First-principles data

Crystal & System & Functional & Remark & Result \\
\hline
amorphous-phase ZrO2 & reaction Zr-O + H2S → Zr-SH + H-O of one molecule with one Zr-O bond, at one 2.18 Å bond picked as typical, with the attacked Zr bonded to 7 O, and the leaving O to 3 Zr at angles of 102° and 103° to the bond & r²SCAN+rVV10 & a learned potential made the glass; other bonds change too; the attacked bond doesn't fully break & zero-point correction to the reaction energy (from the free gas and the empty glass) 0.19 eV \\
amorphous SiO2 (1.4 free OH per nm²) & ligand transfer O* + PF5 → O-PF4* + F*, which hands F to a top Si atom (originally bonded to 4 O), 1.45 nm² cell & r²SCAN+rVV10 & one patch of a glass that a learned potential made; other bonds change too; the site is in a strained three-membered ring; the surface is metastable, as it has a lower form & zero-point correction to the reaction energy (from the separated reactants to the product) 0.06 eV \\
amorphous-phase SrTiO3 & reaction Sr-O + NH3 → Sr-NH2 + H-O of one molecule with one Sr-O bond, at one 2.41 Å bond picked for a low transition state, with the attacked Sr bonded to 7 O, and the leaving O to 2 Ti and 1 Sr at angles of 106° and 159° to the bond & r²SCAN+rVV10 & a learned potential made the glass; other bonds change too; the attacked bond doesn't fully break & zero-point correction to the reaction energy (from the free gas and the empty glass) 0.09 eV \\
amorphous-phase LaAlO3 & reaction La-O + HBr → La-Br + H-O of one molecule with one La-O bond, at one 2.36 Å bond picked as typical, with the attacked La bonded to 8 O, and the leaving O to 4 La at angles of 106°, 106° and 112° to the bond & r²SCAN+rVV10 & a learned potential made the glass; other bonds change too; the molecule falls apart with no barrier; the attacked bond doesn't fully break; includes a lasting rearrangement of the glass & zero-point correction to the reaction energy (from the free gas and the empty glass) 0.16 eV \\
RuAl(110) with 1.0 F per nm² on its terrace & etch step *RuF4 + *F → RuF5(g) (the Ru is an adatom, and takes F from the terrace), 1.00 nm² cell & r²SCAN+rVV10 & its electronic state is in doubt; r2SCAN+rVV10's magnetism here may be an artefact; the open-shell product is less sure & zero-point correction to the reaction energy (to the separated products) 0.00 eV \\
(2×1)-reconstructed Si(100) surface with each dimer atom capped by a single H & etch step (*Si)2(*SiH)SiH + H2O2(g) → (*Si)(*SiH)SiH(OH) + *Si(OH) (H2O2 breaking the Si-Si back bond; doped with P; P in place of a subsurface Si, two bonds from the site), 1.18 nm² cell & r²SCAN+rVV10 & a state is metallic, and so sensitive to the k-mesh; for very heavy doping, and the dopant's effect is uncertain by about 0.1 eV & zero-point correction to the reaction energy (from the separated reactants to the product) 0.07 eV \\
NH2/NH-terminated a-Si3N4 (4.3 NH2 nm⁻², 4.3 NH nm⁻²) & etch step (*N)2Si(OH)2 + H2O(g) + H2O(g) → (*N)Si(OH)3 + *NH + H2O(g) (H2O breaking the Si-N back bond, with a second H2O as the proton's relay; once the site has reacted with 1 H2O), at the Si that starts bonded to O at 1.65, O at 1.66, N at 1.74 and N at 1.74 Å, whose 1.74 Å bond breaks, 1.16 nm² cell & r²SCAN+rVV10 & its edge-sharing tetrahedra may be unusually reactive; one patch of a glass that a learned potential made; one site of one small amorphous model; the surface is metastable, as it has a lower form & zero-point correction to the reaction energy (from the separated reactants to the separated products) 0.11 eV \\
amorphous-phase Al3O3N & reaction Al-N + HCl → Al-Cl + H-N of one molecule with one Al-N bond, at one 1.97 Å bond picked for a low transition state and for a low product, with the attacked Al bonded to 2 O and 2 N, and the leaving N to 4 Al at angles of 106°, 113° and 117° to the bond & r²SCAN+rVV10 & a learned potential made the glass; other bonds change too; the molecule falls apart with no barrier; includes a lasting rearrangement of the glass & zero-point correction to the reaction energy (from the free gas and the empty glass) 0.17 eV \\
Ge(110):H with one H per top Ge & etch step (*Ge)(*GeH)2GeCl + Cl2(g) → (*GeH)2GeCl2 + *GeCl (Cl2 breaking the Ge-Ge back bond), 1.36 nm² cell & r²SCAN+rVV10 & - & zero-point correction to the reaction energy (from the separated reactants to the product) 0.03 eV \\
amorphous Si2N2O terminated with 1.7 NH2, 3.4 OH and 3.4 NH groups per nm² & etch step (*NH)2(*O)Si(OH) + HF(g) + HF(g) → (*NH)(*O)SiF(OH) + *NH2 + HF(g) (HF breaking the Si-N back bond, with a second HF as the proton's relay), at the Si that starts bonded to O at 1.62, O at 1.66, N at 1.70 and N at 1.73 Å, whose 1.73 Å bond breaks, 1.18 nm² cell & r²SCAN+rVV10 & its edge-sharing tetrahedra may be unusually reactive; one patch of a glass that a learned potential made; one site of one small amorphous model; the surface is metastable, as it has a lower form & zero-point correction to the reaction energy (from the separated reactants to the separated products) 0.13 eV \\
fluorine-passivated α-Al2O3(0001) with 15.3 fluorine atoms per nm² & ligand transfer F* + SiH2Cl2 → Cl* + SiH2FCl, which hands Cl to a top Al atom (originally bonded to 3 O and 3 F), 1.37 nm² cell & r²SCAN+rVV10 & a surface atom is also pulled from its site; the product has a lower form & zero-point correction to the reaction energy (from the separated reactants to the separated products) -0.02 eV \\
SnO2(110) (rutile, fluorinated, F coverage 9.3 nm⁻²) & ligand transfer F* + Hacac → acac* + HF, which hands acac to a top Sn atom (originally bonded to 5 O and 1 F), 1.29 nm² cell & r²SCAN+rVV10 & its electronic state is in doubt; sensitive to the slab's thickness; the product has a lower form & zero-point correction to the reaction energy (from the separated reactants to the separated products) -0.12 eV \\
ZnF2(110) + 1 ZnF2 unit & ligand transfer F* + TiCl4 → Cl* + TiFCl3, which hands Cl to the added Zn atom (originally bonded to 5 F), 1.65 nm² cell & r²SCAN+rVV10 & the product has a lower form & zero-point correction to the reaction energy (from the separated reactants to the separated products) -0.01 eV \\
bare Ag(111) & etch step ClF3(g) → ClF2 (on 3 Ag) + F (on 3 Ag) (ClF3 breaking its Cl-F bond), 1.15 nm² cell & r²SCAN+rVV10 & - & zero-point correction to the reaction energy (from the separated reactants to the product) -0.03 eV \\
amorphous-phase InGaZnO4 & reaction Zn-O + HBr → Zn-Br + H-O of one molecule with one Zn-O bond, at one 2.05 Å bond picked for a low transition state, with the attacked Zn bonded to 4 O, and the leaving O to 2 Ga and 2 Zn at angles of 99°, 113° and 126° to the bond & r²SCAN+rVV10 & a learned potential made the glass; other bonds change too; the molecule falls apart with no barrier & zero-point correction to the reaction energy (from the free gas and the empty glass) 0.17 eV \\
amorphous HfAl2O5 & reaction Al-O + HCl → Al-Cl + H-O of one molecule with one Al-O bond, at one 1.8 Å bond picked as typical, with the attacked Al bonded to 5 O, and the leaving O to 2 Al and 1 Hf at angles of 101° and 103° to the bond & r²SCAN+rVV10 & a learned potential made the glass; other bonds change too; the molecule falls apart with no barrier; the attacked bond doesn't fully break; includes a lasting rearrangement of the glass & zero-point correction to the reaction energy (from the free gas and the empty glass) 0.18 eV \\